DFT results

Crystal, Space group, System, Method, Remark, Result, experimental value
chalcopyrite copper gallium telluride, "I-42d, no. 122", start: HSE06, GW (G₀W₀@HSE06), -, calculated band-gap energy 1.48 eV, band gap = 1.18 eV (chalcopyrite)
Hf2ZnN, Cmcm, (001) surface, r²SCAN, -, γ_surf 1.79 J/m2, -
In2BiSb, I-42d, -, "r2SCAN+rVV10, with independent particles", -, "k (film, λ = 193 nm) 1.97; 193 nm refractive index (RI) of the film 0.74", -
Y3IrO, Cmcm, -, r²SCAN, -, average volume per atom 20.3 A^3/atom, -
Ta3W(011) slab, "Immm, no. 71", -, r²SCAN, -, γ_surf 3.03 J/m2, -
Al4GeO8, "C2/m, no. 12", -, HSE06, -, "HSE06 lattice thermal conductivity in the a direction at 300 K from the phonon BTE 16.05 W/m·K; bb component of the lattice thermal conductivity tensor at 300 K (BTE with HSE06 force constants) 40.69 W/m·K; BTE-predicted c-direction phonon thermal conductivity κ_ph at 300 K in HSE06 19.74 W/m·K; thermal-conductivity-weighted median phonon mean free path at 300 K from HSE06 BTE calculations 49.9 nm; mean lattice contribution to the thermal conductivity at 300 K with all elements monoisotopic (Boltzmann equation, HSE06) 26.84 W/m·K; 4ph share of the total scattering rate of heat-carrying phonons at 300 K (HSE06 phonon BTE) 2.8 %", -
AgGaSnSe4, "I-4, no. 82", -, r²SCAN, -, average volume per atom 27.5 A^3/atom, -
HgZn2Te3, Imm2, (010) surface, r2SCAN+rVV10, -, γ_surf 0.37 J/m2, -
GdBiTe3, "R3m, no. 160", -, r²SCAN, the magnetic order is undecided, maximum local magnetic moment 7.03 μB; magnetization 0.45 T; energy gain of the FM state over the most stable alternative spin configuration -1 meV per magnetic atom, -
Pd3Cu13, P4/mmm, -, r²SCAN, -, ρ 9.78 g cm⁻³; E_hull (compound itself excluded from the hull) 1 meV per atom; cohesion energy 4.01 eV/atom; density of states at the Fermi level 0.33 per eV per atom, -
LuZrGe4, "Amm2, no. 38", -, r²SCAN, -, average volume per atom 19.1 A^3/atom, -
Zr2TiO6, "P4_2/mnm, no. 136", -, r²SCAN, -, electronic dielectric constant 5.34; minimum optical phonon frequency at q = 0 69 cm^-1; maximum phonon frequency ω_max at Γ (with NAC) 790 cm^-1; average polar-mode frequency ⟨ω⟩ 119 cm^-1, -
metamunirite (sodium metavanadate), -, -, r²SCAN, -, heat of formation -2.49 eV/atom, NaVO3 (C2/c): formation enthalpy = -1147.7 kJ/mol (298 K)
ε-titanium monoxide, -, -, r²SCAN, -, heat of formation -2.80 eV/atom, TiO (phase not stated): formation enthalpy = -519.7 kJ/mol (298 K)
Ca3VN3, "Cmcm, no. 63", -, a fit to the RPA's screening (on r2SCAN's bands), -, reciprocal screening length 1.32 Å⁻¹, -
TmAgS2, "I4_1md, no. 109", -, r2SCANh, 4f moments left out, net magnetization 0.00 μ_B/atom, -